Computed values

## Fe4NiIr [P21/m]
r2SCAN meta-GGA results
modulus of the Ni atomic spin moment with SO coupling: 0.94 μB
modulus of the Ir atomic spin moment with SO coupling: 0.67 μB
total spin magnetization with SOC: 12.87 μB per formula unit